formula  space group  system  functional  remark  result
ferroelectric LiTaO3  R3c  Be on Li's site, with the pure elements as reservoirs  HSE06 hybrid DFT  a lower state may be missing; not checked against measurements  formation energy for E_F in the middle of the band gap -0.45 eV; preferred defect charge q with the electron chemical potential at mid-gap 1 e; formation energy in the +1 charge state with the Fermi level at the valence band maximum -3.16 eV
α-phase Al₂O₃(0001) surface after hydroxylation, with an areal density of bridging OH of 15.3 nm⁻²  -  reaction O-H* + VOCl3 → O-VOCl2* + HCl (first ligand exchange), 1.37 nm² surface cell  r2SCAN+rVV10  this method missed its lab check on barriers; a higher saddle may lie on the way; the path ends above the lowest product, and the step's own rise may be far lower; the saddle covers only a later part of the step  overall energy barrier including desorption (largest rise from any state to a later one) 0.62 eV
the reaction MoH* + H* → Mo* + H2* on Mo/Si-terminated tetragonal MoSi2(110)  -  -  rev-vdW-DF2  this method puts whole depositions too far uphill  reaction energy at infinite separation of the adsorbed species 0.17 eV
O vacancy near the interface of SiO₂ on the polar faces of Al₀.₂₅Ga₀.₇₅N  -  1.0 Å into a-SiO₂ from interface 1, where SiO₂ meets the metal-polar (0001) face of Al₀.₂₅Ga₀.₇₅N, neighbours: 1 Al, 1 Si  HISS  one site in one model; shallow levels aren't counted; includes a wider rearrangement of the stack  stable defect charge at E_F − E_V = 0, with E_V that of Al₀.₂₅Ga₀.₇₅N 2 e; stable charge state for the Fermi level at the Al₀.₂₅Ga₀.₇₅N conduction band minimum -2 e
Si vacancy with added 4 H near the interface of SiO2 on the polar faces of 4H-SiC  -  0.7 Å deep in 4H-SiC, interface 1, Si-face (0001) 4H-SiC/SiO₂  HSE06 hybrid DFT  one site in one model; a broken-symmetry spin state; its depth differs with its charge  net spin magnetic moment in charge state +2 0.00 μ_B; largest local magnetic moment by Hirshfeld analysis, on C, charge state +2 -0.58 μ_B
monoclinic zirconium(IV) oxide  P2₁/c  F_O-Si_Zr, charge +1, at a 3-fold site of O, C1 symmetry, atom: the defect's Si, with 5 O as neighbours  r2SCAN meta-GGA  -  on-site force constant along the stiffest axis (all other atoms fixed) 29.5 eV/Å²; self-force constant along the middle principal axis with the rest of the lattice frozen 24.2 eV/Å²; on-site IFC (softest axis, other atoms fixed) 23.0 eV/Å²
cubic BN (boron nitride)  F-43m  Siᵢ  HSE06 hybrid DFT  a lower state may be missing; the guest may have taken a host atom's site; the host's gap may be too narrow; this method missed its lab check  (2+/4+) transition level above the valence band 1.54 eV; (2+/4+) transition level below the conduction band 4.25 eV; (+/2+) double donor level above the valence band 2.52 eV; (+/2+) double donor level below the conduction band 3.27 eV; (0/+) donor level above the valence band 3.14 eV; (0/+) donor level below the conduction band 2.65 eV
amorphous Si₄₀O₇₀ cell representing SiOₓ at x = 1.75  -  reaction Si-Si + NH3 → Si-NH2 + H-Si of one molecule with one Si-Si bond, at a 2.35 Å bond chosen as representative, where the Si under attack is bound to 3 O and 1 Si and the departing Si to 3 O and 1 Si, the latter's back bonds at 102°, 103° and 132° to the bond  PBE0-D3(BJ) on r2SCAN+rVV10 geometries  barely checked against measurements; the glass is a bond-switching model; other bonds change too; probably about 0.2 eV too low, to judge by coupled cluster on molecules  energy of the transition state with respect to the separated reactants (free molecule and glass) 2.50 eV; E_a (from the molecule's lowest state next to the bond) 3.03 eV
a-In–Ga–Zn–O with cation ratio In:Ga:Zn = 2:1:2  -  In atom (bonded to 5 O; to 6 O without the defect; 3.82 Å from the defect) at an O vacancy holding two H (charge +2; as one H on metal and a hydroxyl; the missing O was bonded to 3 In and 1 Zn; nearest metals Zn at 1.9 Å, In at 2.1 Å, In at 2.2 Å, Ga at 3.7 Å and In at 3.8 Å)  r2SCAN meta-GGA  such values missed their lab check, which had only other elements; a learned potential made the glass; the sign means little, as η is near 1  ¹¹⁵In quadrupole coupling C_Q (eQV_zz/h) -337 MHz; η_Q 0.92
4H-SiC(0001), with one H on each top Si atom  -  etch step (*C)Si(OH)3 + H2O(g) + H2O(g) → *CH + H2O(g) + Si(OH)4(g) (H2O breaking the last Si-C back bond, with a second H2O as the proton's relay; once the site has reacted with 2 H2O), 0.98 nm² cell  rev-vdW-DF2//r2SCAN+rVV10  r2SCAN+rVV10 missed its lab check on barriers; may include the relief of strain in an etched pit; on the hexagonally stacked one of this polytype's two terraces; other bonds change too  ΔE‡_rev (adsorbed products → TS) 4.51 eV
O vacancy near the interface between amorphous SiO₂ and monolayer MoS₂, SiO₂ on top  -  d_int = 1.8 Å (in a-SiO₂, from interface #1)  TASK  one site in one model; a metastable level in HSE06; includes a wider rearrangement of the stack; the same calculation in HSE06 missed its lab check  (+2/+1) charge transition level above the VBM of monolayer MoS₂ 0.14 eV
fluorinated (111) surface of cubic bixbyite Y₂O₃ with 3.1 bridging F atoms per nm²  -  surface Y atom (bonded to 5 O and F, and to O of the adsorbate; 1.2 Å below the adsorbate-free surface's top heavy atom) beside reacted MoO2Cl2 (split into ClMoO2 (on O and Y) and Cl (on Y)), adsorbate coverage of 0.52 per nm²  PBEsol ΔSCF on r2SCAN+rVV10 geometries  its lab check passed, but had no case like this; its calibration, in a metal, may not carry over; other products may be lower; less sure for a transition metal in a compound  Y 3d5/2 BE (vs. E_vac of the adsorbate-free surface, one-point calibration to experiment) 161.51 eV
bare β-Si3N4(0001)  -  surface Si atom (bonded to 3 N, and to N of the adsorbate; 0.3 Å below the adsorbate-free surface's top heavy atom) beside reacted SiMe3(NHSiMe3) (split into C5H16NSi2 (on N and Si) and CH3 (on Si)), coverage 0.67 per nm²  PBEsol ΔSCF on r2SCAN+rVV10 geometries  its lab check passed, but had no case like this; the surface is metastable, as it has a lower form; other products may be lower  Si 2p3/2 BE (vs. E_vac of the adsorbate-free surface, one-point calibration to experiment) 106.79 eV; Si 2p3/2 binding energy shift relative to the substrate peak 0.06 eV
single iridium adatom at an A-type step, with its square microfacet, on Pd(111)  -  -  RPBE  the same calculation in r2SCAN+rVV10 missed its lab check on metal adatoms; the adatom is metastable, as it's lower once it enters or rearranges the surface; functionals disagree on its spin; the slab's magnetism may be an artefact  adatom binding energy at the foot of the step, relative to the free atom (negative if bound) -4.803 eV
interfacial Ag in the Ir(111)/Ti-TiN(111) coincidence interface (Ti-terminated TiN)  -  A = 1.02 nm² per solute, coincidence lattice of 16:13 surface meshes, azimuthal rotation 13.9°, TiN strained by 0.8% and 0.8%  r2SCAN meta-GGA  this method missed its lab check; an idealized interface, with no sites tried inside the TiN; the conductor would break within itself first  Rice-Wang ΔW_sep per solute, solute retained on the cleaved TiN surface (< 0 embrittling) -1.29 eV; change in work of separation per unit area, solute on the TiN fracture surface -0.20 J/m2
N-doped amorphous Ga-Zn-O (one N_O, Ga:Zn = 5:1)  -  mean across sites  r2SCAN meta-GGA  a learned potential made the glass; not checked against measurements, and a related check on crystals missed  ΔE for filling V_O with ½N₂ (q = 0 → -1, E_F = E_CBM, negative if favorable) -0.52 eV